First-principles data

| Crystal | Space group | Functional | Remark | Result |
|---|---|---|---|---|
| TeBr3 | Cm | rVV10 | - | lowest zone-centre optic mode frequency (negative when imaginary) 32.14 cm-1 |
| Y2CS | P6_3/mmc | GGA-PBEsol | - | elastic stiffness constant C44 76.31 GPa; Poisson's ratio from the Hill-averaged bulk and shear moduli 0.221; longitudinal sound velocity vl (polycrystalline) 6.588 km s⁻¹; aggregate shear-wave velocity VS 3.944 km s⁻¹; θD^el 490.4 K |
| InB4P5 | Imm2 | GFN1-xTB (tight binding) | doubtful: it relaxed to a cell whose proportions differ from the given one's by over 8% | density of states within about 0.2 eV of the Fermi energy 0.251 states/eV per atom |
| TiMoRu3Ir3 | P4mm | LDA | - | V/N 14 Å3/atom |